First-principles data

KNaNbCl₆ in P3̄1c | r2SCAN+rVV10 | avg. Bader charge (K) 0.87 e | avg. Bader charge (Na) 0.88 e | avg. Bader charge (Nb) 2.22 e | avg. Bader charge (Cl) -0.66 e
Sr₁₁P₁₀ in Immm | r2SCAN+rVV10 | Bader volume averaged over Sr sites 19.8 Å^3 | Bader volume averaged over P sites 33.6 Å^3
Rb₆IF₁₂ in R3̄ | r2SCAN | magnitude of e²qQ/h at the I site 1.08 MHz | position of the highest-frequency peak in the iodine NQR spectrum 0.323 MHz
Sr2Pb2HoCu3O8 in P4/mmm | r2SCAN+U | principal EFG component V_zz at the Sr site -1.04 ×10²¹ V/m² | strontium electric field gradient (EFG) asymmetry parameter 0.00 | magnitude of e²qQ/h at the Sr site 7.65 MHz | position of the highest-frequency peak in the strontium NQR spectrum 1.27 MHz | principal EFG component V_zz at the Pb site -62.4 ×10²¹ V/m² | lead electric field gradient (EFG) asymmetry parameter 0.00
C₁₅H₁₂Cl₂N₂O₂ in P1̄ | r2SCAN+rVV10 | avg. Bader charge (C) 0.22 e | avg. Bader charge (H) 0.11 e | avg. Bader charge (O) -1.20 e | avg. Bader charge (N) -0.81 e | avg. Bader charge (Cl) -0.25 e
Y₄AgAl₃ in P4/mmm | r2SCAN | ε_2 at 3 eV excluding the intraband (Drude) term 14 | ε_2 at 5 eV excluding the intraband (Drude) term 4.2
Ca₃Mg₄Pd₄ in Immm | r2SCAN | calcium 3d density of states at the Fermi energy per eV per calcium atom 0.32 | palladium 4d density of states at the Fermi energy per eV per palladium atom 0.096
MnPd2Au9 in P4/mmm | r2SCAN | local magnetic moment on Mn 4.38 μ_B | local magnetic moment on Pd -0.04 μ_B